Calculated properties

r2SCAN+rVV10 predicts that the HfSSe-on-HfSe2 bilayer, with the HfSSe layer ordered S-Hf-Se upward, going from AbC AcB to AbC BaC stacking by sliding (stacking order: bottom → top, anions: uppercase, in-plane lattices: strained to match) (remark: not checked against measurements) has an interlayer binding energy (in AbC BaC stacking) of 16.31 meV/Å², a sliding barrier (out of AbC BaC stacking) of 12.93 meV per unit cell, a sliding barrier per area (out of AbC BaC stacking) of 1.081 meV/Å², a sliding barrier (out of AbC AcB stacking) of 12.09 meV per unit cell and a peak interlayer shear stress (out of AbC BaC stacking) of 250 MPa.
hybrid DFT (HSE06) gives the complex formed by tantalum at the hafnium position and magnesium at the hafnium position in monoclinic hafnium oxide (charge 0, spin 1/2, about C1 symmetry, nucleus: Hf with 7 O at 2.03 to 2.21 Å, 2.17 Å from the atom with the most spin) (remark: this charge is never the stable one) a net spin on the atom (in its Voronoi cell) of -0.012 electrons, a net s spin on the atom (in its PAW sphere) of -0.001 electrons, a net p spin on the atom (in its PAW sphere) of -0.001 electrons and a net d spin on the atom (in its PAW sphere) of -0.012 electrons.
PBEsol on HSE06 geometries predicts that the complex formed by a lithium interstitial and calcium at the gallium position in beta-gallium oxide (C2/m, No. 12) (charge +1, spin 1/2, on the Ga site with 6 O at a mean 2.00 Å, about C1 symmetry, nucleus: Ga with 4 O at 1.80 to 1.91 Å, 1.91 Å from the atom with the most spin) (remark: the isotropic part lacks core polarization) has an isotropic ⁶⁹Ga hyperfine coupling a of -54.9 MHz and an axial ⁶⁹Ga hyperfine coupling b (A∥ = a + 2b) of 1.59 MHz.
PBE0-D3(BJ)//ωB97X-D3(BJ) predicts that the gas-phase ligand exchange MoO2(acac)2 + SiH(CH3)3 → MoH(O)2(acac) + Si(CH3)3(OC(CH3)(CHC(CH3)(O))) (acac: acetylacetonate) (remark: not checked against measurements; part of the path wasn't followed, so the barrier may be higher) has an activation enthalpy at 298 K (from separated reactants, singlet path) of 127.0 kJ/mol.
DD-r2SCAN predicts that the complex formed by an arsenic monovacancy and tellurium at the arsenic position in cubic gallium arsenide (M_tot = 1 μ_B at q = +1, M_tot = 0 μ_B at q = 0) (remark: one charge is never the lowest (negative U); other motions may carry the capture; one vibration describes it poorly; from an extrapolated curve; such barriers missed their lab check, and real ones can be far lower) has a Marcus capture barrier (electron capture at charge +1) of 0.12 eV.
RPBE//r2SCAN+rVV10 predicts that the reaction HBr(g) → HBr(surface, split or whole) on HBr-treated Al2O3(0001) (alpha phase, bare before treatment, 7.3 molecules adsorbed per nm²) (surface unit cell of 1.37 nm²) (remark: not checked against measurements; a rebuilt layer, which a real surface needn't reach) has a mean reaction energy (from 5.1 per nm² up to this coverage) of 0.03 eV.
ωB97X-D3(BJ) predicts that the reaction of RhCl(CO)2 with CH3SH to form Rh(CH3S)(CO)2 and HCl in the gas phase has a Rh-Cl distance (reacting bond in the first reactant) of 2.24 Å, a Rh-Cl Mayer bond order (reacting bond in the first reactant) of 0.84, a Hirshfeld charge on the Rh in the first reactant of 0.27 e, a H-S distance (reacting bond in the second reactant) of 1.34 Å and a H-S Mayer bond order (reacting bond in the second reactant) of 0.98.
rev-vdW-DF2 gives the reaction Ni(iPr-dad)* → Ni* + iPr-dad* on Ni/Si-terminated NiSi(111) (iPr-dad: 1,4-diisopropyl-1,4-diazabutadiene) (remark: the saddle has no imaginary mode on a rigid slab) a Ni-C distance in the transition state (breaking bond) of 3.42 Å, a net Bader charge on the adsorbate in the transition state of -1.89 e and a zero-point correction to the forward barrier of 0.00 eV.
rev-vdW-DF2 gives MoF6 adsorbed on the N(CH3)2-precovered Si-terminated Mo3Si(110) surface (3.0 N(CH3)2/nm²) (1.35 nm² surface supercell) (remark: the layer rearranges into a higher form than its reference, and a lower one may exist) a shortest bond from adsorbate F to surface Mo of 2.14 Å, a shortest bond from adsorbate F to surface Si of 1.81 Å and a longest Mo-F bond length within the adsorbate of 2.15 Å.
r2SCAN on r2SCAN+rVV10 geometries predicts that a surface N atom (bonded to H and 3 Ti, and to B of the adsorbate; donating 2 H bonds to N; 0.2 Å above the adsorbate-free surface's top heavy atom) beside intact adsorbed BF3 on TiN(111), with a full layer of NH in the places of the next N (coverage 1.08 per nm²) (remark: an idealized termination) has a Bader charge of N (ground state) of -1.75 e and a Bader charge of N (with the core hole, counting its charge) of -1.50 e.
DFT (r2SCAN) gives aluminum arsenide(1 1 1) (F-43m, No. 216) (19.7 Å slab with stepped termination, surface cell a = 8.03 Å, b = 8.03 Å, γ = 60°, one of its two surfaces, Al site at depth 0.13 Å from the outermost atom) (remark: may depend on the slab's thickness) a Bader charge of 1.89 e and a shortest Al-As distance of 2.388 Å.
r2SCAN ΔSCF gives a hydroxyl's O at interstitial H (charge +1) in amorphous ternary oxide containing gallium and zinc in a mole ratio of 2 to 1 (remark: a learned potential made the glass; without the cell's charged background, about 0.2 eV higher per unit of positive charge; some sites include a lasting rearrangement of the glass) a core-level O 1s binding-energy shift (relative to its element's mean in the defect-free film, mean over 32 sites) of 1.27 eV, a core-level O 1s binding-energy shift (relative to its element's mean in the defect-free film, lowest of 32 sites) of 0.41 eV, a core-level O 1s binding-energy shift (relative to its element's mean in the defect-free film, highest of 32 sites) of 2.39 eV, a core-level O 1s binding-energy shift (relative to its element's mean in the defect-free film, mean over the 12 sites where it's bonded to 2 Ga) of 1.30 eV, a core-level O 1s binding-energy shift (relative to its element's mean in the defect-free film, mean over the 10 sites where it's bonded to 1 Ga and 1 Zn) of 1.01 eV and a core-level O 1s binding-energy shift (relative to its element's mean in the defect-free film, mean over the 8 sites where it's bonded to 1 Ga and 2 Zn) of 1.63 eV.
DFT (r2SCAN) gives an O atom (bonded to 2 In and 2 Zn; 3.58 Å from the defect) at an O vacancy holding two H (charge 0; as two H on metals; the missing O was bonded to 1 In and 3 Zn; nearest metals Zn at 1.8 Å, In at 1.8 Å, Zn at 2.2 Å, Zn at 2.7 Å and In at 3.2 Å) in amorphous In-Zn oxide (In:Zn = 1:2) (remark: such values missed their lab check; a learned potential made the glass) a quadrupole coupling C_Q of ¹⁷O of -3.20 MHz and a field-gradient asymmetry η of 0.26.
rev-vdW-DF2//r2SCAN+rVV10 gives the etch step (*Si)2SiBr2 + Br(g) → (*Si)SiBr3 + *Si• (Br• breaking the Si-Si back bond; once the site has reacted with 1 Br2) on Si(100)-(2×1), with one Br on each dimer atom (1.18 nm² cell) (remark: r2SCAN+rVV10 missed its lab check on barriers; includes the strain of a crowded layer; its electronic state is in doubt; one ligand starts as a bridge to another atom; semilocal DFT tends to lower or remove radicals' barriers) an activation barrier (from an intermediate) of 0.50 eV and an overall barrier (largest rise from any state to a later one) of 0.50 eV.
PBE0-D3(BJ) on r2SCAN+rVV10 geometries predicts that one triplet O2 molecule in amorphous Zr2Al2O7 network (most favorable site in one cell, center to nearest glass atom 0.97 Å before insertion, shortest contact after insertion 2.00 Å for O–Al) (remark: not checked against measurements; a learned potential made the glass; bonds of the glass change; the search can miss sites where the gas takes an electron or reacts) has a solution energy (from the free gas, negative if bound) of 1.80 eV.
transition-state theory on HSE06//r2SCAN+rVV10 with r2SCAN+rVV10's prefactor gives a single F adatom on monolayer h-BN (remark: the same calculation in r2SCAN+rVV10 missed its lab check on barriers) a rate per path of hopping in the easiest direction (25 °C) of 4.9e+06 s⁻¹, a rate per path of hopping in the easiest direction (100 °C) of 1.1e+08 s⁻¹, a rate per path of hopping in the easiest direction (250 °C) of 4.1e+09 s⁻¹ and a rate per path of hopping in the easiest direction (400 °C) of 3.1e+10 s⁻¹.
rev-vdW-DF2//r2SCAN+rVV10 predicts that the reaction GeH3SiH3(g) → GeH2SiH3* + H* (dissociative adsorption) at the two atoms of one dimer (bare Ge and bare Ge) on clean Ge(001) 2×1 (surface cell area 2.56 nm²) (remark: not checked against measurements) has an adsorption energy before reaction (negative if bound) of -0.51 eV and a reaction energy (from the separated reactants to the product) of -1.55 eV.
r2SCAN+rVV10 predicts that the reaction Si-Si + HBr → Si-Br + H-Si of one molecule with one Si-Si bond in a-Si:H supercell of composition H12Si108 (hydrogen atomic fraction 10%) (at one 2.33 Å bond picked for a low transition state, with the attacked Si bonded to 4 Si, and the leaving Si to 4 Si at angles of 89°, 111° and 134° to the bond, before the molecule comes) (remark: a learned potential made the glass) has a Bader charge of the attacked Si of 0.02 e and a Bader charge of the leaving Si of 0.10 e.
DD-RSH-CAM gives strontium at the aluminum position in InAl3As4 (P-43m, No. 215) (ordered phase of the alloy) (remark: this method missed its lab check) a transition level above valence band (0/-1) of 0.56 eV and a transition level below conduction band (0/-1) of 1.70 eV.
rev-vdW-DF2 predicts that the reaction Hf(MeCp)(NH3)* → Hf(NH3)* + (MeCp)* on Hf/N-terminated HfN(100) (remark: the saddle has no imaginary mode on a rigid slab; DFT didn't follow the whole path) has a Hf-C distance in the transition state (breaking bond) of 3.62 Å, a net Bader charge on the adsorbate in the transition state of -0.37 e and a zero-point correction to the forward barrier of -0.03 eV.
hybrid DFT (HSE06) gives Sn on Ge's site next to a vacancy of Si in zinc-blende SiGe (F-43m) (an ordered alloy, charge 0, spin 1, about C3v symmetry, nucleus: Si with 4 Ge at 2.40 Å, 6.09 Å from the atom with the most spin, mean of 6 alike) (remark: the ground state is unsure; probably depends on the cell's size) a net spin on the atom (in its Voronoi cell) of 0.014 electrons, a net s spin on the atom (in its PAW sphere) of 0.001 electrons, a net p spin on the atom (in its PAW sphere) of 0.005 electrons and a net d spin on the atom (in its PAW sphere) of 0.001 electrons.
transition-state theory on PBEsol predicts that an isolated Ir adatom at an Co-alloyed B-type step edge on Ir(111) (Co in alternate edge sites) (remark: the same calculation in r2SCAN+rVV10 missed its lab check on barriers; the adatom is metastable, as it's lower once it enters or rearranges the surface; the added element's arrangement is assumed) has a rate per path of hopping on the terrace (25 °C) of 350000 s⁻¹, a rate per path of hopping on the terrace (100 °C) of 8.4e+06 s⁻¹, a rate per path of hopping on the terrace (250 °C) of 3.2e+08 s⁻¹ and a rate per path of hopping on the terrace (400 °C) of 2.4e+09 s⁻¹.
HSE06 band edges on the r2SCAN+rVV10 line-up predicts that the short-circuited ZrN(111)/wz-Zn0.67Mg0.33O(0001)/ZrN(111) heterostructure with each electrode terminated by its Zr plane (film thickness 8 cation layers, ordered zigzag chains of the minor cation, B1-ZrN constrained to the film's in-plane lattice, one domain) (remark: this method missed its lab check; an interface reacted; carriers spilled into the film in r2SCAN+rVV10, so barriers and fields reflect a pinned band edge, not the interface) has an electron barrier (interface that the polarization points away from) of 0.30 eV, an electron barrier (interface that the polarization points toward) of -0.52 eV, a hole barrier (interface that the polarization points away from) of 3.14 eV and a hole barrier (interface that the polarization points toward) of 3.97 eV.
ωB97M-V/C-PCM//B3LYP-D4 predicts that aqueous-phase scission of the titanium–oxygen bond in Ti(OH)3-OTi(OH)3 (a molecular model for TiO2) by HF (no additional explicit H2O molecules, 1 mol/L etchant, path in which the incoming group first binds to the metal) (remark: this method missed its lab check; the change with temperature is unreliable; the metal has fewer neighbors than in many solids, so may react far more easily than its film; the metal may hold too few waters; ωB97M-V's barriers on metals are below measured ones; forms with a further bridge, which can be much lower, were left out) has a log10 of the Eyring rate per bond in s⁻¹ (80 °C, 1 mol/L of etchant) of 0.0.
r2SCAN-D4/SMD//B3LYP-D4 gives the aqueous cleavage of the B-O bond of B(OH)2-OSi(OH)3 (a cluster model of borosilicate glass) by water (6 further explicit waters, in pure water, associative path) (remark: this method missed its lab check; the change with temperature is unreliable) a log10 of the Eyring rate per bond in s⁻¹ (80 °C, in pure water) of 6.6 and a log10 of the Eyring rate per bond in s⁻¹ (160 °C, in pure water) of 5.9.
r2SCAN+rVV10 predicts that CH4 adsorbed on α-quartz SiO2(0001) with 9.7 F per nm² (coverage 0.70 per nm², intact) has a shortest nonbonded distance from adsorbate H to surface F of 2.56 Å and a largest change in C-H bond length on adsorption of 0.001 Å.
PBE0-D3(BJ)/SMD//B3LYP-D4 gives the aqueous cleavage of the W-O bond of WO2(OH)-OWO2OH (a cluster model of WO3) by water (2 further explicit waters, in pure water, hydrolysis) (remark: this method missed its lab check; the change with temperature is unreliable; rough, as its top isn't a saddle; the metal has fewer neighbors than in many solids, so may react far more easily than its film; the metal may hold too few waters; ωB97M-V's barriers on metals are below measured ones; forms with a further bridge, which can be much lower, were left out) a log10 of the Eyring rate per bond in s⁻¹ (80 °C, in pure water) of 9.2 and a log10 of the Eyring rate per bond in s⁻¹ (160 °C, in pure water) of 9.6.
DD-PBE0 on HSE06 geometries predicts that the complex formed by manganese at the gallium position and arsenic at the nitrogen position in wurtzite gallium nitride (P63mc, No. 186) (charge +1, spin 3/2, about Cs symmetry, nucleus: Ga with 4 N at 1.94 to 1.99 Å, 3.19 Å from the atom with the most spin, mean of 2 alike) has a quadrupole coupling eQVzz/h of ⁶⁹Ga of 11.7 MHz and a net spin on the atom (in its Voronoi cell) of 0.004 electrons.
hybrid DFT (HSE06) gives scandium at the silicon position in beta-silicon carbide (M_tot = 1 μ_B at q = 0, M_tot = 0 μ_B at q = -1) (remark: such values missed their lab check) an emission width at 0 K (electron capture at charge 0) of 0.41 eV.
PBEsol + Landauer transport gives magnesium in the core of the Σ = 19 (116)[1-10] symmetric tilt CSL boundary in bcc molybdenum (Mo-site substitution, solute areal density 1.63 nm⁻²) (remark: the same calculation in r2SCAN missed its lab check on pure metals' clean boundaries; may not be converged) a specific resistance added to the clean boundary's of 0.042 fΩ m², a specific resistance of 0.861 fΩ m², a mean electron reflection probability of 52.3 % and a Landauer conductance per area of 0.6067 ×10¹⁵ S/m².
r2SCAN on HSE06 geometries gives the complex formed by nitrogen at the oxygen position and nitrogen at the oxygen position in α-quartz germanium dioxide (P3121, No. 152) (charge +1, spin 1/2, about C1 symmetry, nucleus: Ge with 3 O at 1.72 to 1.75 Å and 1 N at 1.96 Å, 3.04 Å from the atom with the most spin) a quadrupole coupling eQVzz/h of ⁷³Ge of -29.7 MHz and a net spin on the atom (in its Voronoi cell) of 0.008 electrons.
r2SCAN+rVV10 on rescaled r2SCAN geometries gives the bound C–vacancy pair, with the vacancy on the N site, in molybdenum mononitride (Pnma, No. 62) (C coordinated by 6 Mo, vacancy formation energy included, C from CH4 releasing H2, removed N referenced to elemental N) (remark: not checked against measurements; the defect's cell may have distorted, which slightly raises its energy) a solution energy (without zero-point energy) of 2.34 eV and a solution energy (with zero-point energy from r2SCAN) of 1.79 eV.